We ran r²SCAN on PdAsP (Cc) (remark: doubtful: it includes the strain energy of another functional's geometry) and found that its E_mix (ref. PdAs₂ and PdP₂, both C2/c) is 19.37 meV per atom.